First-principles data

[r2SCAN+rVV10] Al-doped, O-deficient tetragonal Hf0.5Zr0.5O2 (P42/nmc) with Al on 6.25% of cation sites and compensating vacancies on 1.56% of O sites, clamped to the polar phase's (111) plane at -1% biaxial strain, in its own lowest orientation, one quasi-random Hf15Zr15Al2O63 cell (remark: not checked against measurements; the tetragonal cell is distorted, and is tetragonal only on average): min(apc, bpc, cpc) = 5.049 Å, median of the three pseudocubic lattice parameters = 5.072 Å, max(apc, bpc, cpc) = 5.187 Å